* (101)-oriented alpha-cristobalite SiO2 with 4.9 Q3 Si-OH surface sites per nm², gain peak (mostly the O-H stretch of OH bonded to Si) in the infrared difference spectrum (after less before, reacting groups only, field normal to the surface, 20 cm-1 line width) of the step O-Ru(C5H5)* + H2O → O-Ru(OH)* + CpH (earlier: RuCp2 binds at O-H and loses Cp as CpH), supercell cross-section 1.6 nm²: r2SCAN+rVV10 (remark: such values missed their lab check in r2SCAN+rVV10; the product may have lower forms) harmonic vibrational frequency 3804 cm^-1